Calculated properties

- aqueous cleavage of the Si-Si bond of Si(OSiH3)(SiH3)(OH)-SiH3 (a cluster model of silicon with oxygen) by F⁻, associative attack at 1 molar etchant, with 3 more water molecules included explicitly: DLPNO-CCSD(T)/CBS//B3LYP-D4 plus ωB97M-V/SMD solvation (remark: this method missed its lab check) overall free-energy barrier ΔG‡ (25 °C, largest climb from the reactants or any earlier minimum) 55.1 kJ/mol, log10 of the per-bond transition state theory rate in s⁻¹ at 25 °C in 1 M etchant 3.1
- gaseous Ge(vinyl)3, name: trivinylgermanium: ωB97X-D3(BJ) Ge–C interatomic distance (central atom to ligand) 1.930 Å, bond angle ∠(C–Ge–C) 113 deg
- an isolated pair of neutral P and Ar atoms, lowest electronic state found, classical scattering by the repulsive part of the potential, by centre-of-mass energy: scalar-relativistic LDA (remark: not checked against measurements) diffusion cross section at 100 eV 3.33 Å², diffusion cross section at 300 eV 1.84 Å², diffusion cross section at 1000 eV 0.791 Å², diffusion cross section at 3000 eV 0.338 Å²
- amorphous In-Ga-Zn oxide (In:Ga:Zn = 5:1:3), O atom (bonded to 2 Ga and 1 Zn at 1.82 to 2.01 Å), defect-free, quenched sample 3: LAK on r2SCAN geometries (remark: such values missed their lab check; a learned potential made the glass) ¹⁷O quadrupole coupling C_Q (eQV_zz/h) 4.10 MHz
- beta-Ga2O3, O_i–Al_Ga center, charge -1, spin 1/2, on the Ga site with 6 O at a mean 2.00 Å, about C1 symmetry, nucleus: Ga with 5 O at 1.86 to 1.99 Å, 1.99 Å from the atom with the most spin: HSE06 (remark: this charge is never the stable one) nuclear quadrupole coupling constant (NQCC) of gallium-69 -16.6 MHz, EFG asymmetry parameter η 0.81, local spin population from Voronoi analysis -0.010 electrons, s-orbital spin population in the atom's PAW sphere -0.005 electrons, l = 1 component of the spin population in the atom's PAW sphere -0.007 electrons
- amorphous Ta2O5 with 4.7 OH per nm², inhibitor layer of acetylacetone (enol) (bound by Hacac + OH* → C5H7O2* + H2O), 1.27 nm² cell, 0.8 molecules per nm²: r2SCAN+rVV10 (remark: one patch of a glass that a learned potential made; the slab has a lower form) mean O-Ta bond length to the surface 2.07 Å, mean fragment charge (Bader) for the largest adsorbed piece of a molecule -0.59 e, change in the cell's dipole moment from the uninhibited surface (positive if its positive end points outward) 0.30 e Å
- gaseous Al(CH2Ph)Cl2, name: (benzyl)dichloroaluminium: ωB97M-V without VV10//ωB97X-D3(BJ) (remark: not checked against measurements) static electronic polarizability (α_xx + α_yy + α_zz)/3 19.7 Å^3
- COOH on Si-terminated NiSi2(111): rev-vdW-DF2 (remark: this method missed its lab check) formation energy w.r.t. H2O(g) + CH4(g) + H2(g) 1.70 eV
- Al (Fm-3m), free-standing 1.38 nm thick (111) film, 6 atomic layers: r²SCAN (remark: not checked against measurements) per-atom excess energy E_exc vs. bulk (0 K) 0.134 eV atom⁻¹, effective surface energy γ_eff at 0 K (excess energy per nominal area) 0.93 J m-2
- (Al, Sc)-codoped ZrO2 in the antipolar Pbca structure (6.25% and 6.25% cation substitution, respectively, with compensating vacancies at 3.12% of O sites), zero stress, one Zr28Al2Sc2O62 special quasirandom structure (SQS): r²SCAN (remark: not checked against measurements) min(a_pc, b_pc, c_pc) 5.046 Å, intermediate axis length of the pseudocubic unit cell 5.079 Å, longest pseudocubic lattice parameter 5.216 Å
- amorphous Ga-Zn-O with Ga:Zn = 1:1, Ga atom (with a share of the trapped electrons; neighbours O at 1.94, 2.01 and 2.02 Å; nearest metal Zn at 2.72 Å; 1.62 Å from the defect) at an O vacancy (charge 0; the missing O was bonded to 1 Ga and 3 Zn; nearest metals Ga at 1.6 Å, Zn at 1.8 Å, Zn at 2.5 Å, Zn at 2.7 Å and Ga at 3.6 Å): LAK ΔSCF on r2SCAN geometries (remark: not checked against measurements; a learned potential made the glass) Ga 2p BE shift vs. mean Ga BE of the defect-free film -0.67 eV
- gas-phase abstraction Ni(tmeda)Cl2 + OH → Ni(CH3N(CH3)CH2CHN(CH3)CH3)Cl2 + H2O, tmeda: tetramethylethylenediamine: ωB97M-V//ωB97X-D3(BJ) (remark: this method missed its lab check on transition metals' reaction enthalpies; spin-contaminated) enthalpy of reaction at 298 K -114.5 kJ/mol, reaction Gibbs free energy (T = 100 °C, p = 1 bar) -122.9 kJ/mol, reaction Gibbs free energy (T = 200 °C, p = 1 bar) -124.8 kJ/mol, reaction Gibbs free energy (T = 300 °C, p = 1 bar) -126.6 kJ/mol, reaction Gibbs free energy (T = 400 °C, p = 1 bar) -128.3 kJ/mol
- amorphous In-Ga-O with In:Ga = 1:5, O atom (bonded to 3 Ga; 2.89 Å from the defect) at interstitial H (charge -1; as a hydroxyl; nearest metals Ga at 2.5 Å, Ga at 2.5 Å, Ga at 2.7 Å, Ga at 3.0 Å and Ga at 3.1 Å): r²SCAN (remark: such values missed their lab check; a learned potential made the glass; metals trap two of the electrons, and in HSE06 such forms are almost never as stable as charge +1; includes a lasting rearrangement of the glass) ¹⁷O quadrupole coupling C_Q (eQV_zz/h) 6.61 MHz, EFG asymmetry parameter η 0.40
- gaseous RhCp(chd)⁻, doublet, rearranged, anion of: (1,3-cyclohexadiene)(cyclopentadienyl)rhodium: ωB97X-D3(BJ) (remark: the ion is at best metastable) net Hirshfeld charge on the Rh atom 0.22 e, Hirshfeld spin density on Rh 0.78
- amorphous In-Zn oxide (In:Zn = 1:5), O atom (bonded to 4 Zn; 3.84 Å from the defect) at interstitial H (charge -1; as H on metal; nearest metals Zn at 1.6 Å, Zn at 1.9 Å, Zn at 2.4 Å, Zn at 2.4 Å and Zn at 2.9 Å): r²SCAN (remark: not checked against measurements; a learned potential made the glass; usually not the lowest form at this charge; without the cell's charged background, about 0.2 eV higher per unit of positive charge; with the core hole its sign may differ) O 1s binding energy shift in the initial-state approximation, relative to the O mean in the pristine film -0.06 eV, initial-state O 1s core-level binding energy shift relative to the same atom in the defect-free structure -0.07 eV
- amorphous SiO2 with 4.1 Si-CH3 per nm², B atom (in BCl2; bonded to 2 Cl, and to C of the surface) of reacted BCl3 (split into CH3BCl2 (with CH3 from the slab, with no bond to the surface) and Cl (on Si)), coverage 0.69 per nm²: r2SCAN ΔSCF on r2SCAN+rVV10 geometries (remark: its lab check passed, but had no case like this; one small patch, and a learned potential made the glass; other products may be lower) B 1s BE (vs. E_vac of the adsorbate-free surface, one-point calibration to experiment) 197.68 eV
- gaseous SeHF: PBE0-D3(BJ) magnitude of the dipole moment 1.78 D, energy of the highest occupied molecular orbital -7.18 eV, calculated E_LUMO − E_HOMO 4.96 eV, vibrational zero-point energy 23.6 kJ/mol, S°_298 252 J/(mol K), harmonic frequency of the strongest IR band 678 cm^-1
- Pca2₁ ZrO2 with Al on 12.5% and Ta on 12.5% of the cation sites, zero stress, one Zr24Al4Ta4O64 special quasirandom structure (SQS): LDA (remark: not checked against measurements; uncertain, as one strain is very soft) arithmetic mean of the Voigt and Reuss bulk moduli 189 GPa, G_VRH 88 GPa
- the aqueous cleavage of the Si-Si bond of SiHF-Si on an edge of a ten-atom cage cut from silicon and capped with H, as on a (100) face (a cluster model of silicon) by OH⁻, 3 further explicit waters, etchant at 1 mol/L, associative path: ωB97M-V/C-PCM//B3LYP-D4 (remark: this method missed its lab check) G_rel of the reactant complex (RC) at 25 °C, with the infinitely separated reactants set to zero 38.6 kJ/mol, Gibbs free energy of the first intermediate (adduct) relative to the separated reactants at 25 °C -29.8 kJ/mol, relative Gibbs energy ΔG of INT2 (bond cleaved, incoming group bound to the central atom, 25 °C, separated reactants as zero) -31.5 kJ/mol, Gibbs free energy of TS3 (H transfer) relative to the separated reactants at 25 °C -18.4 kJ/mol, free energy of the product complex with respect to the isolated reactants at 25 °C -98.0 kJ/mol
- σ-AlNb2: rev-vdW-DF2 formation energy -0.28 eV atom⁻¹
- electron-induced heterolysis B(OH)2 → B(OH)⁺ + OH⁻ in the gas phase: B2GP-PLYP-D3(BJ)//ωB97X-D3(BJ) (remark: not checked against measurements) E_th (thermochemical, 0 K) 12.04 eV
- Si(111), with one H on each top Si atom, etch step (*Si)SiHCl2 → *SiH + SiCl2(g) (SiCl2 leaving), 1.15 nm² cell: transition-state theory on HSE06-D3(BJ)//r2SCAN+rVV10 with a CCSD(T) cluster correction (remark: r2SCAN+rVV10 missed its lab check on barriers) log₁₀ k at 25 °C (barrier crossing, k in s⁻¹) -22.4, log₁₀ k at 250 °C (barrier crossing, k in s⁻¹) -7.2, log₁₀ k at 600 °C (barrier crossing, k in s⁻¹) 0.9
- surface reaction BH2N(C(CH3)(NCH3))(CH3)(ads) → Me-amd(ads) + BH2(ads) on Ru(10-15), Me-amd: N,N'-dimethylacetamidinate: RPBE//rev-vdW-DF2 E_TS − E_IS, with the adsorbed reactant as initial state 0.41 eV, E_TS relative to the gas-phase reactant -1.12 eV
- adsorbate-free Sc2O3(111) (bixbyite), reaction Sc(acac)3* + 3 H* (on O) → Sc vacancy holding 3 H + Sc(acac)3(g) at a top Sc atom (originally bonded to 5 O), 1.67 nm² surface cell: rev-vdW-DF2//r2SCAN+rVV10 (remark: not checked against measurements; a state may be metastable; the last uptake includes an O atom's return to its site) energy cost of releasing the etch product from the surface into the gas phase 2.84 eV